Calculated properties

Compound, System, Functional, Remark, Lattice thermal conductivity at 300 K with a boundary scattering length of 20 nm [W m-1 K-1], Lattice thermal conductivity at 300 K with a boundary scattering length of 100 nm [W m-1 K-1], Lattice thermal conductivity at 300 K with a boundary scattering length of 1000 nm [W m-1 K-1]
4H-SiC, "Ti-for-C substitution (TiC), 4H polytype, hexagonal C site, charge state +2, Ti relaxed off-center, resembling a vacancy-interstitial pair, free-carrier scattering neglected, defect concentration 1×10²⁰ cm⁻³, directionally averaged", r2SCAN + T-matrix and Boltzmann transport, this method missed its lab check on dopants that give free carriers; the defect's scattering is probably a little low, 20.5, 37.9, 66.2